[r2SCAN+rVV10] RbHg3Br7 [C2/m]: energy above hull = 24 meV/atom, cohesive energy = 2.02 eV/atom, density = 5.93 g/cm³, formation energy with spin-orbit coupling = -0.792 eV/atom
[r2SCAN+rVV10] RbNa2Sn2Br7 [Imm2]: electron mass (along a) = 0.14 m_e, electron mass (along c) = 0.41 m_e, electron mass (along b) = 7.3 m_e
[r2SCAN+U] triclinic CsBiCuF6 [P1]: electrons per atom (filled shells, Cs 5p) = 6.0, band centre from the valence band top (filled shells, Cs 5p) = -5.16 eV, electrons per atom (filled shells, Bi 6s) = 1.8, band centre from the valence band top (filled shells, Bi 6s) = -7.18 eV, electrons per atom (filled shells, Bi 6p) = 1.0, band centre from the valence band top (filled shells, Bi 6p) = -3.53 eV
[r2SCAN+rVV10] LaSn2Te4 [Cmcm]: width of hyperbolic range = 0.15 eV, mean interband ε2 from 800 to 2500 nm = 4.9
[r2SCAN+rVV10] monoclinic Cs3La2CeSe6 [C2/m]: field gradient Vzz (La) = 4.79 ×10²¹ V/m², field gradient's asymmetry (La) = 0.01, quadrupole coupling size (La) = 23.9 MHz, highest NQR line (La) = 5.11 MHz
[r2SCAN] monoclinic La2CoSn2 [C2/m]: mean Bader charge (La) = 1.36 e, mean Bader charge (Co) = -0.53 e, mean Bader charge (Sn) = -1.09 e
[r2SCAN] monoclinic LiNdP4O12 [C2/c]: mean Bader charge (Li) = 0.91 e, mean Bader charge (Nd) = 2.41 e, mean Bader charge (P) = 3.89 e, mean Bader charge (O) = -1.57 e
[r2SCAN+rVV10] monoclinic GaTaBr6 [C2/m]: electron mass within layers = 0.51 m_e, electron density of states mass = 1.6 m_e, effective density of conduction states at 300 K = 5.1e+19 per cm³, distance to the next conduction band = 0.22 eV, hole mass = 0.31 m_e, hole mass within layers = 0.21 m_e
[r2SCAN+U+rVV10] monoclinic Rb2TlCrBr6 [P21/c]: field gradient Vzz (Cr) = 0.35 ×10²¹ V/m², field gradient's asymmetry (Cr) = 0.65, quadrupole coupling size (Cr) = 1.26 MHz, highest NQR line (Cr) = 0.671 MHz
[r2SCAN+U] monoclinic Sr2NiWO6 [C2/m]: electron mass (at 19° from the normal to the ab plane) = 2.8 m_e, electron mass (along b) = 3.2 m_e, electron mass (at 19° from a) = 3.5 m_e
[r2SCAN+rVV10] C31H32BrN3O3 [P1]: elastic constant (C11) = 19.2 GPa, elastic constant (C12) = 8.5 GPa, elastic constant (C13) = 10.0 GPa, elastic constant (C22) = 19.0 GPa, elastic constant (C23) = 9.6 GPa, elastic constant (C33) = 14.5 GPa
[r2SCAN] orthorhombic Sc3Ag4Ge2Si2 [Immm]: states at the Fermi level = 0.24 per eV per atom
[r2SCAN+rVV10] monoclinic PbCdI2Br2 [C2/m]: hole density of states mass = 1.6 m_e, effective density of valence states at 300 K = 5e+19 per cm³, distance to the next valence band = 0.10 eV
[r2SCAN] orthorhombic ScMgZn10 [Pmmm]: quadrupole coupling size (Mg) = 5.04 MHz, highest NQR line (Mg) = 1.51 MHz
[r2SCAN shifted to the HSE06 gap + spin-orbit coupling] monoclinic RbPb2LaBr8 [P2/m]: refractive index at 589 nm (at 35° from c) = 2.03, refractive index at 589 nm (at 36° from a) = 2.10, refractive index at 589 nm (along b) = 2.11
[r2SCAN] ScNiAs [Pnma]: electrons per atom (filled shells, Sc 3d) = 2.0, band centre from the Fermi level (filled shells, Sc 3d) = -2.84 eV, electrons per atom (filled shells, Ni 3d) = 8.9, band centre from the Fermi level (filled shells, Ni 3d) = -2.24 eV, electrons per atom (filled shells, As 4s) = 1.5, band centre from the Fermi level (filled shells, As 4s) = -12.41 eV